| formula | space group | case | functional | remark | result |
|---|---|---|---|---|---|
| theta-TaN | P-6m2 | -1.5% biaxial strain in the (0001) plane | GGA-PBE | - | DOS within ~0.2 eV of EF 0.032 states/eV per atom; strain energy Es 12.56 meV/atom; mean in-plane normal stress in the tension-positive convention -12.78 GPa |
| Pb3Si2C3 | Pm | - | PBE+D3 | - | DOS within ~0.2 eV of EF 0.294 states/eV per atom |
| Ba2PbSnO6 | P4/mmm | - | GGA-PBE | doubtful | DOS within ~0.2 eV of EF 0.056 states/eV per atom |
| ordered GaAs0.5Sb0.5 | R3m | uniaxial strain ε = +1.5% along [0001] | r²SCAN | - | DOS within ~0.2 eV of EF 0.014 states/eV per atom; strain energy Es 2.200 meV/atom; longitudinal stress in uniaxial tension (+) or compression (−) 1.781 GPa |